Simulation summary

When the complex formed by a hafnium dopant on an aluminum site and a zinc dopant on an aluminum site in w-aluminum nitride (charge +1, spin 1/2, about Cs symmetry, nucleus: Hf with 5 N at 2.02 to 2.94 Å, part of the defect, 4.98 Å from the atom with the most spin) is calculated with PBEsol on HSE06 geometries, the Voronoi spin population of the atom is 0.004 electrons.

When a palladium dopant on a titanium site in rutile titanium dioxide (P4_2/mnm) (charge +2, spin 1, about Cs symmetry, nucleus: Ti with 6 O at 1.81 to 2.14 Å, 2.14 Å from the atom with the most spin) is calculated with DD-PBE0 on HSE06 geometries (remark: a lower, rearranged state exists), the Voronoi spin population of the atom is -0.033 electrons.

When the complex formed by a nitrogen dopant on an oxygen site and an oxygen-site vacancy in periclase (magnesium oxide) (charge +2, spin 1/2, about C2 symmetry, nucleus: Mg with 5 O at 2.08 to 2.13 Å and 1 N at 2.22 Å, 2.22 Å from the atom with the most spin, mean of 2 alike) is calculated with PBEsol on HSE06 geometries, the Voronoi spin population of the atom is -0.003 electrons.

When the complex formed by a hafnium dopant on a silicon site and a phosphorus dopant on a silicon site in beta-silicon nitride (charge 0, spin 1/2, about C1 symmetry, nucleus: P with 4 N at 1.57 to 1.67 Å, part of the defect, 3.07 Å from the atom with the most spin) is calculated with r²SCAN on HSE06 geometries (remark: this charge is never the stable one), the Voronoi spin population of the atom is 0.026 electrons.

We ran r²SCAN on HSE06 geometries on a platinum dopant on a silicon site in 4H-silicon carbide (4H polytype, charge -2, spin 1, on the hexagonal site of Si, about C3v symmetry, nucleus: Si with 4 C at 1.80 to 1.90 Å, 3.1 Å from the atom with the most spin, mean of 3 alike) (remark: the ground state is unsure) and found that its Voronoi spin population of the atom is 0.012 electrons.

When Au on Si's site next to Sn on Si's site in diamond cubic Si (Fd-3m) (charge +1, spin 1, about C3v symmetry, nucleus: Sn with 3 Si at 2.54 Å and 1 Au at 2.70 Å, part of the defect, 2.7 Å from the atom with the most spin) is calculated with HSE06 (remark: the ground state is unsure), the Voronoi spin population of the atom is 0.011 electrons, the PAW-sphere s spin population of the atom is -0.003 electrons, the d contribution to the site's PAW-sphere spin magnetisation is 0.009 electrons and the f-orbital spin population in the atom's PAW sphere is 0.001 electrons.

We ran PBEsol on HSE06 geometries on S on Si's site in zinc-blende SiGe (F-43m) (an ordered alloy, charge +1, spin 1/2, about Td symmetry, nucleus: Ge with 3 Si at 2.39 Å and 1 S at 2.51 Å, with the most spin, mean of 4 alike) and found that its Voronoi spin population of the atom is 0.102 electrons.

When the complex formed by a scandium dopant on a hafnium site and an yttrium dopant on a hafnium site in monoclinic hafnium oxide (P2_1/c) (charge -1, spin 1/2, about C1 symmetry, nucleus: Sc with 7 O at 2.06 to 2.26 Å, part of the defect, 2.15 Å from the atom with the most spin) is calculated with r²SCAN on HSE06 geometries (remark: this charge is never the stable one), the Voronoi spin population of the atom is -0.012 electrons.